Simulation summary

| crystal | symmetry | functional | compression modulus [GPa] |
|---|---|---|---|
| WZrCaO6 | P312, no. 149 | DFT (PBEsol) | 107 |
| SnSi6CGe6 | Cm | PET-OMAD-S (machine-learned potential) | 79 |
| Ti2HfGeO8 | Cmmm, no. 65 | r2SCAN meta-GGA | 235 |
| NiCoLa2C | P4/mmm, no. 123 | r2SCAN meta-GGA | 97 |
| AuPS2 | Pm, no. 6 | rev-vdW-DF2 | 30 |
| HgCdS2 | P4/mmm, no. 123 | DFT-LDA | 92 |
| Mg2AsN3 | Cmc21 | PET-OMat-S (machine-learned potential) | 127 |
| Ga2LiSc2 | P4/mbm, no. 127 | HISS | 67 |